Computed values

compound & symmetry & system & functional & remark & defect formation energy [eV] \\
\hline
TiOsP & P31m & Vac_P⁰ (next to 6 Os and 3 Ti), 27-atom cell, from the pure elements & DFT (PBEsol) & - & 1.9 \\
GaAl3P2As2 & P1 & neutral P-on-As antisite (next to 2 Al and 2 Ga), 32-atom cell, from the pure elements & r2SCAN meta-GGA & doubtful: it includes the strain energy of another functional's geometry & -0.2 \\
ordered In0.5Ga0.5N & Cm & Vac_Ga⁰ (site 2 of 3), 36-atom cell, from the pure elements & PET-OMat-S+D3(BJ) (machine-learned potential) & - & 7.3 \\
InGa2Al2Sb5 & Cm & Vac_Sb⁰ (next to 1 Ga and 3 In), 30-atom cell, from the pure elements & DFT (PBEsol) & doubtful & 1.6 \\